DFT results

Q: What does hybrid DFT (HSE06) give for half-Heusler TiPtGe in F-43m?
A: The computed minimum direct energy gap is 2.55 eV.